First-principles data

| crystal | system | theory | remark | result |
|---|---|---|---|---|
| regular As-As bond with added S near the interface of Al2O3 on As-terminated In0.5Ga0.5As(001) | 1.2 Å beneath the top (001) surface of In0.5Ga0.5As, As-terminated, in contact with Al2O3, interface 1 | DFT-HSE06 | one site in one model; the passivant doesn't stay bonded at the defect | net spin moment (charge state +1) 1 μB; length of the S atom's shortest bond, to Al (charge state +1) 2.325 Å; intrinsic atomic orbital (IAO) charge of the S atom (charge state +1) -0.36 e; largest Hirshfeld spin of one atom, on As (charge state +1) 0.55 μB |
| V_O + H near the interface of amorphous SiO2 on beta-Ga2O3(-201) | interface 1, 1.0 Å deep in β-Ga2O3 | DFT-HSE06 | one site in one model; the passivant doesn't stay bonded at the defect; its depth differs with its charge | net spin moment (charge state +2) 1 μB; length of the H atom's shortest bond, to O (charge state +2) 0.982 Å; intrinsic atomic orbital (IAO) charge of the H atom (charge state +2) 0.37 e; largest Hirshfeld spin of one atom, on Ga (charge state +2) 0.16 μB |
| regular Si-Si bond with added H and F near the interface of SiO2 on Si0.75Ge0.25(001) strained to Si | in the Si0.75Ge0.25, 1.6 Å away from interface 1 | DFT-HSE06 | one site in one model | net spin moment (charge state +1) 1 μB; largest Hirshfeld spin of one atom, on Ge (charge state +1) 0.53 μB |
| a Ge dangling bond (backed by two Si and one Ge) with N in place of the Ge near the interface of SiO2 on relaxed Si0.5Ge0.5(001) | 0.9 Å into the Si0.5Ge0.5 from interface 1 | DFT-HSE06 | one site in one model | net spin moment (charge state -1) 1 μB; length of the N atom's shortest bond, to Si (charge state -1) 1.670 Å; intrinsic atomic orbital (IAO) charge of the N atom (charge state -1) -1.08 e; largest Hirshfeld spin of one atom, on Ge (charge state -1) 0.35 μB |